r2SCAN+rVV10 with HSE06 band edges run on Mg5Rb2As4 [Cmcm], vanadium atom occupying a magnesium lattice site, site 8f at 0 0.36 0.61, in the growth that favours it most finished: formation energy with Fermi level in mid gap = 1.17 eV
r2SCAN+rVV10 with HSE06 band edges run on SnBa3TeS4 [Cmcm], Sn_Ba, site 4c at 0 0.05 0.25, in the growth that favours it most (remark: further charges may be stable; From another starting structure this defect rearranged the whole cell, so a lower form exists, its energies are upper limits, and its levels may be wrong) finished: formation energy with Fermi level in mid gap = 0.64 eV
r2SCAN+rVV10 with HSE06 band edges run on Mg3TeSe2 [Cc], Sm on Mg's site, site 4a at 0.03 0.24 0.5, in the growth that favours it most (remark: further charges may be stable) finished: formation energy with Fermi level in mid gap = 0.62 eV
r2SCAN+rVV10 with HSE06 band edges run on C13H20N2O [P-1], V_H, site 2i at 0.09 0.23 0.51, in equilibrium with the phases into which the crystal would decompose finished: formation energy with Fermi level in mid gap = 1.41 eV
r2SCAN with HSE06 band edges run on Mg5SeS4 [I4/mmm], Se_S, site 4e at 0 0 0.1, in the growth that favours it most finished: formation energy with Fermi level in mid gap = 0.04 eV
r2SCAN with HSE06 band edges run on PdF4 [Fdd2], Li_i, in equilibrium with the phases into which the crystal would decompose (remark: further charges may be stable) finished: formation energy with Fermi level in mid gap = 0.36 eV
r2SCAN with HSE06 band edges run on BaPdP2O8 [C2/m], Pd_i, in equilibrium with the phases into which the crystal would decompose (remark: further charges may be stable) finished: formation energy with Fermi level in mid gap = 2.71 eV
r2SCAN with HSE06 band edges run on ZnMgSeS [P3m1], V_Se, in the growth that favours it most (remark: further charges may be stable) finished: formation energy with Fermi level in mid gap = 1.93 eV
r2SCAN+rVV10 with HSE06 band edges run on NaRbS [P4/nmm], Ca_Na, in the growth that favours it most (remark: further charges may be stable) finished: formation energy with Fermi level in mid gap = -0.30 eV
r2SCAN with HSE06 band edges run on Hg2AsO4F [C2/c], Mo_As, in equilibrium with the phases into which the crystal would decompose finished: formation energy with Fermi level in mid gap = -0.09 eV
r2SCAN with HSE06 band edges run on Ba2ZnGe2O7 [P-421m], Li on Zn's site, in the growth that favours it most finished: formation energy with Fermi level in mid gap = 0.56 eV
r2SCAN with HSE06 band edges run on BaZn(CO3)F2 [P63/m], F vacancy, in the growth that favours it most (remark: further charges may be stable) finished: formation energy with Fermi level in mid gap = 0.73 eV
r2SCAN with HSE06 band edges run on Zr3O3N2 [Cm], O_i, in the growth that favours it most (remark: further charges may be stable) finished: formation energy with Fermi level in mid gap = 2.93 eV
r2SCAN with HSE06 band edges run on double perovskite TaInSr2O6, Li_Sr, in the growth that favours it most finished: formation energy with Fermi level in mid gap = 0.38 eV
r2SCAN+rVV10 with HSE06 band edges run on PdSe2 [P21/c], I_Se, in the growth that favours it most finished: formation energy with Fermi level in mid gap = 2.01 eV
r2SCAN with HSE06 band edges run on ErKO2 [R-3m], Tb_Er, in the growth that favours it most finished: formation energy with Fermi level in mid gap = -0.02 eV